[hybrid DFT (HSE06)] rutile GeO₂ (P4₂/mnm), defect pair of an arsenic-on-germanium substitution and a nitrogen-on-oxygen substitution, charge +1, spin 1/2, about Cs symmetry, nucleus: As with 5 O at 1.81 to 1.86 Å and 1 N at 1.88 Å, part of the defect, 1.88 Å from the atom with the most spin (remark: the isotropic part lacks core polarization; in a test radical the isotropic part was over 25% off the all-electron value): ⁷⁵As isotropic hyperfine coupling constant a_iso = -104 MHz, ⁷⁵As anisotropic hyperfine constant b (A∥ = a + 2b) = -4.21 MHz
[DD-PBE0 on HSE06 geometries] zinc-blende AsGa, interstitial tungsten, charge +3, spin 3/2, about Td symmetry, nucleus: As with 4 Ga at 2.44 to 2.45 Å, 8.52 Å from the atom with the most spin, mean of 12 alike (remark: the isotropic part lacks core polarization): ⁷⁵As isotropic hyperfine coupling constant a_iso = 1.00 MHz, ⁷⁵As anisotropic hyperfine constant b (A∥ = a + 2b) = 0.34 MHz
[DD-PBE0 on HSE06 geometries] 4H-SiC (P63mc), As on Si's site next to Ti on Si's site, 4H polytype, charge 0, spin 1/2, on the hexagonal site of Si and the quasi-cubic site of Si, about Cs symmetry, nucleus: As with 4 C at 1.89 to 1.94 Å, part of the defect, 3.2 Å from the atom with the most spin (remark: the isotropic part lacks core polarization): ⁷⁵As isotropic hyperfine coupling constant a_iso = 333 MHz, ⁷⁵As anisotropic hyperfine constant b (A∥ = a + 2b) = 5.96 MHz